| Formula | Symmetry | System | Theory | Remark | Result |
|---|---|---|---|---|---|
| amorphous Ta2O5 with 4.7×10¹⁴ OH/cm² | - | H2 adsorbed on a full inhibitor layer of (dimethylamino)trimethylsilane (bound by SiMe3(NMe2) + H* → SiC3H9* + C2H7N; 3.9 per nm²), simulation cell cross-section 1.27 nm² | ωB97M-V//r²SCAN+rVV10 | r2SCAN+rVV10 missed its lab check on layers' densities and losses; one patch of a glass that a learned potential made; the slab has a lower form | molecular ΔE_ads (negative for binding) -0.09 eV |
| Hf0.5Zr0.5O2 (polar orthorhombic Pca2₁) doped with Y on 6.25% of the cation sublattice and charge-balanced by vacancies on 1.56% of O sites | - | -3% biaxial strain relative to the polar phase's (111) plane, lowest-energy orientation for this phase, one Hf15Zr15Y2O63 SQS cell | r²SCAN+rVV10 | - | effective coordination number of yttrium 6.4; average bond length of Y 2.234 Å; effective coordination number of hafnium 6.7; average bond length of Hf 2.109 Å; effective coordination number of zirconium 6.6; average bond length of Zr 2.121 Å |
| O vacancy holding one H in amorphous In-Zn oxide (In:Zn = 2:1) | - | charge: +1, H–In bonds: 1.88 Å and 2.11 Å, nearest O to H: 2.73 Å | r²SCAN | a learned potential made the glass; this method's wavenumbers just missed their lab check | maximum harmonic vibrational wavenumber of H 1342 cm-1; QB(H) -0.47 e |
| bare TiN(100) surface | - | surface Ti atom (bonded to H and 5 N; 0.1 Å above the adsorbate-free surface's top heavy atom) beside reacted HBr (split into Br (on Ti) and H (on Ti)), coverage 0.86 × 10¹⁴ cm⁻² | r²SCAN on r²SCAN+rVV10 geometries | other products may be lower | Bader charge on Ti in the ground state 1.89 e; final-state Bader charge of Ti, including the core-hole charge 1.50 e |
| interstitial O2 in an amorphous In–Ga–Zn oxide with atomic ratio In:Ga:Zn = 1:1:4 | - | averaged over sites lining the voids | r²SCAN | a learned potential made the glass; not checked against measurements, and a related check on crystals missed | (−2/0) charge transition level below the CBM 0.33 eV; (−1/0) charge transition level below the CBM 0.55 eV; (−2/−1) charge transition level below the CBM 0.11 eV |
| NiFCl → NiF + Cl (gas phase) | - | - | ωB97M-V//ωB97X-D3(BJ) | not checked against measurements | ΔE_diss(0 K) 4.13 eV |
| conversion of adsorbed CH3C(O)O and adsorbed oxygen into adsorbed CH2C(O)O and adsorbed OH on Mo(110) | - | - | rev-vdW-DF2 | this method missed its lab check | ETS − EIS, with the reactants adsorbed separately as the initial state 1.39 eV |
| cubic GaAs | - | Li interstitial (Li_i), global-minimum configuration found for each charge state | HSE06 | - | ΔV_rel (q = +1, EF = EV) 9.1 Å³; defect relaxation volume in charge state +1 at EF = E_CBM 27.9 Å³; change in formation energy per unit tensile biaxial strain in the (001) plane for charge state +1 with the Fermi level at the valence band maximum -47 meV/%; strain derivative of the defect formation energy under uniaxial tension along [110], charge state +1, Fermi level at the VBM -23 meV/% |
| nitrogen incorporated in place of oxygen in an amorphous InGaZnO4 network quenched at 3 kelvin per picosecond | - | O site, bond lengths before defect formation: 1.82 Å to Ga, 1.91 Å to Zn, 2.07 Å to In, εF at CBM, vs. ½N2 and ½O2 | HSE06 | a learned potential made the glass; not checked against measurements, and a related check on crystals missed; a single hole may be bound too weakly; one site in one model | E^f (q = 0) 4.35 eV |
| amorphous HfO2 with 6.7 OH per nm² | - | reaction O-H* + Ru(EtCp)(dmpd) → O-Ru(dmpd)* + EtCpH (Ru(EtCp)(dmpd) = (2,4-dimethylpentadienyl)(ethylcyclopentadienyl)ruthenium), 1.19 nm² cell, gas at 10 Pa | transition-state theory on r²SCAN+rVV10 | this method missed its lab check on sticking probabilities; crowded by its periodic images; one patch of a glass that a learned potential made; with estimated vibrations | log₁₀ of the Arrhenius prefactor for the surface reaction starting from the adsorbed state, in s⁻¹, at 250 °C 11.9; log10[k(250 °C)/s⁻¹] for the adsorbed precursor state reacting -7.0 |
| β-Si3N4(0001) with 6.0 NH2 and 6.0 NH per nm² | - | etch step (*N)2(*NH)SiF + PF5(g) → (*N)2SiF2···*NH(PF4) (PF5 adding across the Si-N back bond (to *NH)), 1.50 nm² cell | r²SCAN+rVV10 | other bonds change too; the saddle covers only a later part of the step; so low a frequency is only rough | lower bound for the imaginary wavenumber at the transition state 141 cm-1 |
| reaction Ru(CH2CHCHCH2)(PhEt)* → Ru(PhEt)* + CH2CHCHCH2* on Ru(0001) precovered with 7.5 NH per nm² | - | 1.59 nm² cell, PhEt: ethylbenzene | harmonic transition-state theory on r²SCAN+rVV10//rev-vdW-DF2 | the same calculation in rev-vdW-DF2 missed its lab check on clean surfaces' barriers; a lower path may have been missed; only an estimate, as no saddle converged; may be too fast, as any rise to the separated fragments isn't counted | base-10 logarithm of the forward reaction rate constant in s⁻¹ at 200 °C -2.2; base-10 logarithm of the forward reaction rate constant in s⁻¹ at 300 °C 1.0; base-10 logarithm of the forward reaction rate constant in s⁻¹ at 400 °C 3.3; log10(reaction probability per collision from the gas) at 300 °C, site blocking by the layer ignored -4.3 |
| reaction Mo(CH3C(CH2)(CH3)N)* → Mo* + CH3C(CH2)(CH3)N* on Mo/N-terminated β-Mo2N(001) | - | - | rev-vdW-DF2 | this method puts whole depositions too far uphill | ΔEr (each adsorbed species calculated separately) 0.23 eV |
| zinc-blende SiGe | F-43m | S on Si's site, an ordered alloy, in its lowest form at each charge | HSE06 | not checked against measurements | principal value of the isotropic elastic dipole tensor, P, for q = 0 (positive = expansive) 2.2 eV |
| a-SiO2 with OH coverage of 4.1 nm⁻² | - | N atom (in a molecule with no bond to the surface; bonded to 2 C; accepting an H bond from O) of intact adsorbed imidazole, coverage 0.69 × 10¹⁴ cm⁻² | r²SCAN ΔSCF on r²SCAN+rVV10 geometries | its lab check passed, but had no case like this; one small patch, and a learned potential made the glass; the surface is metastable, as it has a lower form | N 1s XPS binding energy referred to the vacuum level of the surface before adsorption and calibrated to a single measured peak 404.62 eV |
| gas-phase reaction Co(CO)2(NO)(thf) → Co(CO)2(NO) + THF | - | thf: tetrahydrofuran | PBE0-D3(BJ) | this method missed its lab check | bond dissociation enthalpy (BDE) at 298 K 68.9 kJ/mol; reaction entropy change at 298 K, 1 bar 161 J/(mol K) |